## AlZnLa in C2/m
DFT-r2SCAN results
bulk modulus: 56 GPa

## Al2Sc6N in Fm-3m
DFT-r2SCAN results
bulk modulus: 83 GPa

## PtSe2 in P-3m1
DFT-r2SCAN results
bulk modulus: 30 GPa

## RuTi3 in Fm-3m
DFT-r2SCAN results
bulk modulus: 157 GPa

## CdCu2SiTeS3 in Cm
DFT-r2SCAN results
bulk modulus: 71 GPa

## IrNiB in Fdd2
DFT-r2SCAN results
bulk modulus: 235 GPa

## CdAg2GeTe4 in I-42m
DFT-r2SCAN results
bulk modulus: 43 GPa

## CrNiO4 in Cmcm
DFT-r2SCAN results
bulk modulus: 88 GPa

## RuHo3C4 in C2/m
DFT-r2SCAN results
bulk modulus: 166 GPa

## Ag2GaBO4 in I-4
r2SCAN+rVV10 results
bulk modulus: 158 GPa

## full-Heusler Ni2HfSn in Fm-3m
DFT-PBEsol results
bulk modulus: 172 GPa

## CeCrB2O6 in R-3
r2SCAN+U results
bulk modulus: 162 GPa

## PdMn2S4 in Fd-3m
DFT-r2SCAN results
bulk modulus: 81 GPa

## Th4SiBi3 in P2/c
r2SCAN+rVV10 results
bulk modulus: 80 GPa

## Rb2SrSnTe4 in I-42m
DFT-r2SCAN results
bulk modulus: 16 GPa

## In5P3S3 in Pmm2
r2SCAN+rVV10 results
bulk modulus: 43 GPa